Simulation summary

Task: estimate the MACE-MPA-0 (machine-learned potential) result for iodine replacing selenium (I_{Se}) in Al2GeSe (space group I-42d) (substitution level 1/10).
Answer: ΔE_sub 1.18 eV

Q: What does LDA give for a neutral vacancy on the bromine sublattice (V_{Br}) (5-fold site) in ZrRb2Br6 (space group I4/m) (36-atom cell, μi = μi(pure element)) (remark: doubtful: it includes the strain energy of another functional's geometry)?
A: The energy of formation is 3.61 eV.

Task: estimate the r2SCAN result for bismuth replacing sulfur (Bi_{S}) (next to 4 Cd) in ordered Cd0.5Hg0.5S (space group P3m1) (substitution level 1/16).
Answer: a-axis length 4.191 angstrom, length of lattice vector c 13.86 angstrom, ⟨dNN⟩ (dopant site, 4-fold coordination) 2.821 angstrom and relative change in mean atomic volume 2.487 %

Task: estimate the HISS result for the Ag4Pt7 (0 0 1) surface (space group C2/m) (t_film = 13.4 Å).
Answer: electronic DOS in a window of about ±0.2 eV centered on the Fermi energy 0.534 states/eV per atom